Simulation summary

V2SrSiO8 (P-3, no. 147); DFT (r2SCAN) (remark: has imaginary modes; without LO-TO splitting); highest Γ-point phonon frequency 1020 cm-1